Computed values

Compound; Case; Method; Remark; Quadrupole coupling C_Q of ⁶⁷Zn [MHz]
a-InGaZnO₄ obtained at a quenching rate of 270 K ps⁻¹; "Zn atom (bonded to 4 O; 2.86 Å from the defect) at an O vacancy holding two H (charge +2; as one H on metal and a hydroxyl; the missing O was bonded to 2 In, 1 Ga and 1 Zn; nearest metals Ga at 1.7 Å, Zn at 2.2 Å, In at 2.3 Å, In at 2.3 Å and In at 3.7 Å)"; LAK on r²SCAN geometries; "such values missed their lab check; a learned potential made the glass"; 21.9